DFT results

| compound | symmetry | system | method | bond length N-N (at the defect) [Å] | net spin moment [μB] |
|---|---|---|---|---|---|
| monoclinic HfO2 | P21/c | N on O's site next to N on O's site, charge +3, at a 3-fold site of O, C1 symmetry | r2SCAN | 1.177 | 1 |